Simulation summary

[HSE06 + Boltzmann transport with a constant mean free path] Ba2 Mg3 Si4 (No. 12), r2SCAN cell and atomic positions, with c > a > b (remark: not checked against measurements): orbital magnetoresistance with the field perpendicular to the current (three-axis average, field × mean free path = 100 T nm) = 7.9 %, orbital magnetoresistance with the field perpendicular to the current (three-axis average, field × mean free path = 1000 T nm) = 230 %, ordinary (orbital) longitudinal magnetoresistance averaged over three axes at a field–mean-free-path product of 100 T nm = 3.6 %, ordinary (orbital) longitudinal magnetoresistance averaged over three axes at a field–mean-free-path product of 1000 T nm = 48 %
[DFT (r2SCAN)] H interstitial in 3:1:1 (In:Ga:Zn) amorphous In-Ga-Zn oxide, S1 (168-atom structural model) (remark: a learned potential made the glass; not checked against measurements): all-O-site mean energy relative to the global minimum found, q = +1 = 0.83 eV, standard deviation of the O-site energies, all sites, +1 charge state = 0.35 eV
[DFT (r2SCAN)] BAs (F-43m), perfect screw dislocation, Burgers vector 1/2⟨110⟩, line along ⟨110⟩, lowest core structure found, dipole array with cores 17 Å apart (remark: not checked against measurements): coefficient of ln(R/rc) in the elastic energy per unit length = 0.751 eV/Å, dislocation excess volume per unit length = 3.0 Å³/Å
[DFT (r2SCAN)] amorphous mixed oxide of indium, gallium and zinc in the atomic proportions 2:2:1, O atom (bonded to 2 In and 2 Zn; 3.88 Å from the defect) at interstitial H (charge -1; as H on metal; nearest metals In at 1.8 Å, In at 1.9 Å, Ga at 2.7 Å, Ga at 3.2 Å and In at 3.4 Å) (remark: not checked against measurements; a learned potential made the glass; usually not the lowest form at this charge; without the cell's charged background, about 0.2 eV higher per unit of positive charge; with the core hole its sign may differ): initial-state O 1s core-level shift (CLS) from the mean O binding energy in the defect-free film = 0.10 eV, initial-state oxygen 1s core-electron binding energy minus that of the same atom without the defect = -0.15 eV
[DFT (LDA)] NbOI₂-type monolayer NbOI₂, at -2% strain along the metal-oxygen chain axis with the other axis held, in a form with no polar shift, on the polar form's lattice (remark: not checked against measurements; it has no polar well): energy referenced to the polar configuration = 0.0 meV per 8-atom cell
[r2SCAN+rVV10] wurtzite AlN with Ga on 8.33% of the cation sites, stress-free, one quasi-random Al44Ga4N48 cell: average Bader charge of Al = 2.50 e, average Bader charge of Ga = 1.66 e, average Bader charge of N = -2.43 e
[DFT (r2SCAN)] Al3Nb (I4/mmm), Mg on Al's site, the 4d Al site, D022 structure: ΔV_rel, 256-site supercell = 4.8 Å³, minimum interatomic distance between the defect atom and Al = 2.73 Å, Bader charge on the Mg point-defect atom = 1.54 e
[RPBE//rev-vdW-DF2] CCH₂CH₂CCCH₂CHC on the (111) surface of iridium (remark: the same calculation in rev-vdW-DF2 missed its lab check): formation energy referenced to gas-phase CH₄ and H₂ = 9.05 eV